DFT results

HfO8Ti2Zr (space group I-4m2) by PBE => density 5.487 g/cm³, mean distance to the nearest neighbour 1.862 Å, lattice constant a 6.823 Å, lattice constant c 6.416 Å, mean distance from Ti to its 4 nearest neighbours 1.811 Å
GeO5W (space group Pmma) by PBEsol => density 6.588 g/cm³, mean distance to the nearest neighbour 1.839 Å, lattice constant a 7.391 Å, lattice constant b 3.638 Å, lattice constant c 6.308 Å, mean distance from Ge to its 7 nearest neighbours 2.247 Å
GaIn2N6Sc3 (space group P2/m) by PBEsol => density 6.297 g/cm³, mean distance to the nearest neighbour 2.230 Å, lattice constant a 5.464 Å, lattice constant b 3.196 Å, lattice constant c 7.827 Å, β of the conventional cell 90.98 °
HfS2Se4Sn2 (space group Cm) by r2SCAN+D3(BJ) => density 5.850 g/cm³, mean distance to the nearest neighbour 2.619 Å, lattice constant a 14.01 Å, lattice constant b 3.747 Å, lattice constant c 8.930 Å, β of the conventional cell 105.5 °
AsBe4Ca2P3 (space group Cm) by PBE => density 2.868 g/cm³, mean distance to the nearest neighbour 2.368 Å, lattice constant a 14.84 Å, lattice constant b 3.776 Å, lattice constant c 6.540 Å, β of the conventional cell 116.1 °
Cd6S5Se (space group Cm) by r2SCAN => density 4.876 g/cm³, mean distance to the nearest neighbour 2.552 Å, lattice constant a 7.249 Å, lattice constant b 12.56 Å, lattice constant c 7.249 Å, β of the conventional cell 109.5 °
Ca2O6SSe (space group Pmn21) by PBE => density 3.242 g/cm³, mean distance to the nearest neighbour 1.787 Å, lattice constant a 8.465 Å, lattice constant b 6.653 Å, lattice constant c 5.224 Å, mean distance from Se to its 3 nearest neighbours 1.734 Å
Al2GaIn3O12Zn3 (space group Cm) by PBE => density 5.737 g/cm³, mean distance to the nearest neighbour 1.975 Å, lattice constant a 5.745 Å, lattice constant b 9.951 Å, lattice constant c 8.879 Å, β of the conventional cell 102.5 °
Cd2Cl6KRb (space group P4/mmm) by PBE => density 3.216 g/cm³, mean distance to the nearest neighbour 2.843 Å, mean distance from Rb to its 12 nearest neighbours 3.727 Å, mean distance from K to its 12 nearest neighbours 3.705 Å
CoFeNi8PdPt (space group Pm) by PBE => density 10.36 g/cm³, mean distance to the nearest neighbour 2.466 Å, lattice constant a 5.131 Å, lattice constant b 3.592 Å, lattice constant c 8.097 Å, β of the conventional cell 107.9 °
Na3LiH4 (space group Pm-3m) by PBEsol => density 1.332 g/cm³, mean distance to the nearest neighbour 2.318 Å, lattice constant a 4.637 Å, mean distance from Li to its 6 nearest neighbours 2.318 Å, mean distance from Na to its 6 nearest neighbours 2.318 Å
Li2CuAgS2 (space group P-4m2) by PBEsol => density 4.435 g/cm³, mean distance to the nearest neighbour 2.450 Å, mean distance from Cu to its 10 nearest neighbours 2.673 Å, mean distance from Ag to its 10 nearest neighbours 2.740 Å